DFT results

Na2ReI4Br2, isolated sheet by r²SCAN (remark: doubtful: it includes the strain energy of another functional's geometry) => ΔH_f -0.9 eV/atom
BaC2N2S2 (C2/c, no. 15) by PBE0 => calculated electronic band gap 5.8 eV